Computed values

Crystal & Space group & Case & Method & Volume [Å³ per atom] \\
\hline
rhombohedral Hg2Zn3SSe4 & R3m & +1.2% biaxial strain parallel to (11-20) & PET-OMAD-S (machine-learned potential) & 24.5 \\